orthorhombic Al$_{4}$Cu$_{2}$Pt (space group Cmmm) | r2SCAN meta-GGA | elastic Debye temperature θ$_{D}$ 449.3 K
rhombohedral AlPd$_{2}$La (space group R-3m) | DFT (PBEsol) | elastic Debye temperature θ$_{D}$ 251.0 K
orthorhombic PtTa$_{5}$ (space group Cmmm) | r2SCAN meta-GGA | elastic Debye temperature θ$_{D}$ 264.4 K
rhombohedral ordered In$_{0.4}$Ga$_{0.2}$Al$_{0.4}$As (space group R3m) | DFT (PBEsol) | elastic Debye temperature θ$_{D}$ 299.0 K